## WMoS4 (Pc), ultrathin sheet, 2-layer slab
HSE06+D3 results
CBM depth below vacuum: 3.87 eV

## (10-10) Ba2SrS3 surface (P-3m1), slab thickness = 15.2 Å
HSEsol results
calculated smallest valence-to-conduction band gap at the same k-point: 2.331 eV

## FeRhNi2 (I4/mmm)
PBEsol+DMFT results
max. long-lived d moment (PM state): 2.444 μB
largest unscreened (instantaneous) d-shell local moment: 2.720 μB

## Ba5SnGe2 (Fmmm), Rb substituting for Ba (14-fold site), 1 in 20
r2SCAN meta-GGA results
substitution energy E_sub: 0.74 eV

## Pt7Al (Fm-3m), V(Al)^{0}, supercell size: 32 atoms, chemical potential limit: Al-rich
SOGGA results
remark: doubtful
defect formation energy: 3.15 eV

## La2InSi2 (P4/mbm), Bi(Si), site fraction 1/12
N12 results
remark: doubtful: it includes the strain energy of another functional's geometry
substitution energy E_sub: 0.79 eV

## MoNi5 (P-62m), (10-10) surface, 3.8 Å film
HSE06 hybrid DFT results
calculated band gap: 0.00 eV

## CuAg2AsS4 (C2)
r2SCAN meta-GGA results
calculated density: 4.784 g/cm³
mean NN distance: 2.310 angstrom
mean separation ⟨d⟩ between copper and its 4 closest neighbors: 2.277 angstrom
mean separation ⟨d⟩ between silver and its 4 closest neighbors: 2.553 angstrom

## ZrNb3N4 (P-6m2), F(N) (next to 6 Nb), site fraction 1/16
PET-MAD-S 1.6 (machine-learned potential) results
substitution energy E_sub: 0.80 eV

## NbCuIn2 (P4/mmm), V(Nb)^{0}, 32-atom supercell
HSE06 hybrid DFT results
N(E) within ~0.4 eV of EF: 0.245 states/eV per atom

## ZrPt8 (I4/mmm)
r2SCAN meta-GGA results
N(E) within ~0.2 eV of EF: 0.885 states/eV per atom

## LaTlI (P-3m1)
SevenNet-0+D3(BJ) (machine-learned potential) results
bulk modulus B: 24 GPa

## (101) Pd5Cu4 surface (I4/mmm), slab thickness = 10.1 Å
DFT (PBEsol) results
E_surf: 1.90 J/m2

## InTe (C2/m), Sn(In) (site 2 of 3), site fraction 1/18
r2SCAN+D3(BJ) results
remark: doubtful
substitution energy E_sub: 1.06 eV

## Ba4Nb2O9 (P6_3/m)
HSE06 hybrid DFT results
unit cell dimension a: 6.081 angstrom
length of lattice vector c: 16.51 angstrom

## Mo3S2SeTe3 (Cm)
rVV10 results
calculated band gap: 0.62 eV